First-principles data

LDA gives Zr2N2O (I4/mmm, tetragonal) a calculated minimum direct band gap of 1.875 eV. PBEsol predicts that ScTaO4 (P21/c) has an electron effective mass of 0.64 m₀. PBEsol predicts that SrMgS2O8 (R-3) (+3% biaxial strain in the (0001) plane, other dimensions held) has a lowest zone-center optical phonon frequency (negative if imaginary) of 53.39 cm⁻¹. r2SCAN gives PbCs2ClBr5 (I4mm, tetragonal) an electron effective mass of 0.34 m₀. r2SCAN+D3(BJ) predicts that WNbSSe3 (P3m1, trigonal) (under 8 GPa pressure) has a ΔV/V0 of -10.66 %. PBEsol predicts that Ir2RuW (Cmcm, orthorhombic) has a calculated band gap Eg of 0.00 eV. PBEsol gives CuNaS (F-43m, cubic) an atomic volume of 17.1 Å³/atom. OFR2 predicts that MoZrHfN3 (P6_3mc, hexagonal) has an E_form of -1.36 eV atom⁻¹. r2SCAN gives VBaAsO6 (P312, trigonal) an E_form of -2.31 eV atom⁻¹. HSE06 gives AlSr2SbO6 (I4/m, tetragonal) an atomic volume of 11.7 Å³/atom. r2SCAN+SOC gives SnIn3Ag8 (Imm2, orthorhombic) a density of states within about 0.4 eV of the Fermi energy of 0.265 states/eV per atom. SevenNet-l3i5 (machine-learned potential) predicts that GaGd3O (P-4m2, tetragonal) has an atomic volume of 21.4 Å³/atom.